DFT results

With HSE06, we obtain for AgCuZn₂ (P6₃/mmc) (in the unit cell of MgCuZn₂) a calculated band gap of 0.00 eV.